Calculated properties

Within DD-PBE0 on HSE06 geometries, the complex formed by a Mg-for-Ga substitution and an As-for-N substitution in GaN (charge 0, spin 1/2, about C3v symmetry, nucleus: Ga with 4 N at 1.94 to 1.95 Å, 4.64 Å from the atom with the most spin, mean of 6 alike) is found to have a CQ(⁶⁹Ga) of 2.62 MHz and a Voronoi atomic spin population ρ of 0.001 electrons.